First-principles data

[r2SCAN+D4] CuNbBr6 (space group P1): theoretical density = 4.52 g/cm3
[PBE] LaLu2BiO6 (space group R3): theoretical density = 8.54 g/cm3, signed distance to the hull of all other phases (positive above) = 48 meV/atom, cohesive energy of the solid = 6.26 eV per atom